{"formula": "Pu2CeK3S6", "sg": "C2/m", "xc": "r2SCAN+rVV10 shifted to the HSE06 gap", "calculated absorption onset energy minus bandgap [eV]": 0.41, "photon energy at which the direct absorption coefficient reaches 10 μm⁻¹ [eV]": 3.86, "coefficient of direct absorption for 589 nm light [per μm]": 0.00, "ideal PCE at 0.5 μm absorber thickness (direct transitions only) [%]": 6.9}
{"formula": "Ba2AuIn", "sg": "P21/m", "xc": "DFT-r2SCAN", "ε2^inter(0.5 eV)": 48, "ε2^inter(0.75 eV)": 43, "ε2^inter(1 eV)": 22, "ε2^inter(1.25 eV)": 20, "ε2^inter(1.5 eV)": 16, "ε2^inter(2 eV)": 11}
{"formula": "NaBiMgS3", "sg": "P21/m", "xc": "r2SCAN shifted to the HSE06 gap", "n(0)": 2.76, "electronic part of the relative permittivity (εel)": 7.61, "refractive index at 589 nm": 3.05, "static electronic birefringence": 0.192, "birefringence value (Δn) at λ = 589 nm": 0.263, "photon energy at which the direct absorption coefficient reaches 1 μm⁻¹ [eV]": 2.65}
{"formula": "C14H26CoO20S2", "sg": "P-1", "xc": "r2SCAN+U+rVV10 shifted to the HSE06 gap", "photon energy at which the direct absorption coefficient reaches 1 μm⁻¹ [eV]": 3.87, "calculated absorption onset energy minus bandgap [eV]": 0.28, "photon energy at which the direct absorption coefficient reaches 10 μm⁻¹ [eV]": 4.22, "coefficient of direct absorption for 589 nm light [per μm]": 0.00, "ideal PCE at 0.5 μm absorber thickness (direct transitions only) [%]": 0.1}
{"formula": "Sr2Pt4CuAs3", "sg": "P-4m2", "xc": "DFT-r2SCAN", "mean ε2 over 800–2500 nm (interband only, no Drude term)": 18}
{"formula": "ThGeN", "sg": "P21/m", "xc": "DFT-r2SCAN", "reflectivity at 450 nm [%]": 39, "reflectivity at 550 nm [%]": 38, "reflectivity at 633 nm [%]": 32, "reflectivity at 650 nm [%]": 32}
{"formula": "Y4N3", "sg": "R-3m", "xc": "r2SCAN+rVV10", "ε2^inter(0.5 eV)": 18, "ε2^inter(0.75 eV)": 25, "ε2^inter(1 eV)": 22, "ε2^inter(1.25 eV)": 19, "ε2^inter(1.5 eV)": 10, "ε2^inter(2 eV)": 3.7}
{"formula": "Hf2CuB2", "sg": "Cmmm", "xc": "DFT-r2SCAN", "absorption cross section per particle volume (C_abs/V) for a small sphere immersed in water, 400 to 700 nm [μm²/μm³]": 16, "absorption cross section per particle volume (C_abs/V) for a small sphere immersed in water, 700 to 1350 nm [μm²/μm³]": 8.6}
{"formula": "Mn2ZnO4", "sg": "I41/a", "xc": "r2SCAN+U", "ΔE to next VB (same spin) [eV]": 0.06}
{"formula": "BaRhCu2", "sg": "R3m", "xc": "DFT-r2SCAN", "reflection dip wavelength λ_dip [nm]": 690, "R at the reflectance dip [%]": 48}
{"formula": "UICl2", "sg": "Cmcm", "xc": "r2SCAN+rVV10 shifted to the HSE06 gap", "refractive index at 589 nm for light polarized along a": 2.37, "nb(589 nm)": 2.37, "n (E ∥ c, λ = 589 nm)": 2.18}
{"formula": "Bi2Si3O9", "sg": "P63/m", "xc": "r2SCAN shifted to the HSE06 gap", "photon energy at which the direct absorption coefficient reaches 1 μm⁻¹ [eV]": 5.83, "calculated absorption onset energy minus bandgap [eV]": 0.74, "photon energy at which the direct absorption coefficient reaches 10 μm⁻¹ [eV]": 6.25, "coefficient of direct absorption for 589 nm light [per μm]": 0.00, "ideal PCE at 0.5 μm absorber thickness (direct transitions only) [%]": 0.0}
{"formula": "Bi2AuPdBa", "sg": "P21/m", "xc": "r2SCAN+rVV10", "formation enthalpy [eV per atom]": -0.65}
{"formula": "alpha-W2GdKO8", "xc": "r2SCAN shifted to the HSE06 gap", "n(0)": 2.09, "electronic part of the relative permittivity (εel)": 4.37, "refractive index at 589 nm": 2.15, "static electronic birefringence": 0.080, "birefringence value (Δn) at λ = 589 nm": 0.085, "νd": 27, "observed": "refractive index = 2.02 (at 800 nm)"}
{"formula": "Sr5GeSb2", "sg": "Pnma", "xc": "r2SCAN+rVV10", "formation enthalpy [eV per atom]": -1.06}
{"formula": "Co3NiNa4O8", "sg": "R-3m", "xc": "r2SCAN+U", "NN Co–O separation [Å]": 1.93, "NN Ni–O separation [Å]": 1.98, "NN Na–O separation [Å]": 2.28}